Computed values

We ran DFT (LDA) on a 3-layer stack of BN in Ab Bc Ca stacking (stacking listed bottom to top, anions in uppercase, symmetric dual-gate doping, electronic temperature 300 K, fixed atomic positions) (remark: not checked against measurements) and found that its share of the carriers on layer 1 from the bottom with 3×10¹³ holes per cm² is 0.62, its share of the carriers on layer 2 from the bottom with 3×10¹³ holes per cm² is 0.20, its share of the carriers on layer 3 from the bottom with 3×10¹³ holes per cm² is 0.19, its share of the carriers on layer 1 from the bottom with 1×10¹³ holes per cm² is 0.81, its share of the carriers on layer 2 from the bottom with 1×10¹³ holes per cm² is 0.16 and its share of the carriers on layer 3 from the bottom with 1×10¹³ holes per cm² is 0.03.